With r²SCAN, we obtain for an O atom (bonded to 2 In and 1 Zn; 3.34 Å from the defect) at an O vacancy (charge 0; the missing O was bonded to 2 In and 2 Zn; nearest metals In at 1.4 Å, Zn at 1.8 Å, In at 2.4 Å, Zn at 2.8 Å and In at 3.8 Å) in glassy InGaZnO4 (remark: not checked against measurements; a learned potential made the glass; with the core hole its sign may differ) an initial-state O 1s binding-energy shift (relative to its element's mean in the defect-free film) of -0.29 eV and an initial-state O 1s binding-energy shift (relative to the same atom without the defect) of 0.21 eV.